Formula; Space group; System; Functional; Remark; Result
Y3Bi5O12; #217; element: O, temperature: 1200, vacancies: 2; PET-MAD corrected by r2SCAN, by classical dynamics; -; "log10 of O's tracer diffusion coefficient (or its upper limit) at 1200 K with 2% of its sites empty, in dynamics under a potential corrected by DFT -6.65 cm²/s; log ionic conductivity of O (or its upper limit) at 1200 K with 2% of its sites empty -1.62 log₁₀ of S/cm"
Nd2MgGeO6; P21/c; element: O, temperature: 1200, vacancies: 2; PET-OMat corrected by r2SCAN, by classical dynamics; -; "log10 of O's tracer diffusion coefficient (or its upper limit) at 1200 K with 2% of its sites empty, in dynamics under a potential corrected by DFT -6.64 cm²/s; log10 of O's ionic conductivity (or its upper limit) at 1200 K with 2% of its sites empty, in dynamics under a potential corrected by DFT -1.66 S/cm; activation energy of O's diffusion with 2% of its sites empty, in dynamics under a potential corrected by DFT 0.51 eV"
geikielite (MgTiO3); #148; element: O, temperature: 1200, vacancies: 2; PET-MAD corrected by r2SCAN+U, by classical dynamics; from simulated cells that differ widely; "log10 of O's tracer diffusion coefficient (or its upper limit) at 1200 K with 2% of its sites empty, in dynamics under a potential corrected by DFT -7.94 cm²/s; log ionic conductivity of O (or its upper limit) at 1200 K with 2% of its sites empty -2.40 log₁₀ of S/cm; activation energy of O's diffusion with 2% of its sites empty, in dynamics under a potential corrected by DFT 0.84 eV"
YBi3O6; #121; element: O, temperature: 1200, vacancies: 2; PET-MAD corrected by r2SCAN, by classical dynamics; -; "log10 of O's tracer diffusion coefficient (or its upper limit) at 1200 K with 2% of its sites empty, in dynamics under a potential corrected by DFT -6.24 cm²/s; log ionic conductivity of O (or its upper limit) at 1200 K with 2% of its sites empty -0.82 log₁₀ of S/cm"
Ba2TiO4; P21/c; element: O, temperature: 1200, vacancies: 2; PET-MAD corrected by r2SCAN+U, by classical dynamics; an upper limit; "log10 of O's tracer diffusion coefficient (or its upper limit) at 1200 K with 2% of its sites empty, in dynamics under a potential corrected by DFT -7.69 cm²/s; log ionic conductivity of O (or its upper limit) at 1200 K with 2% of its sites empty -2.55 log₁₀ of S/cm"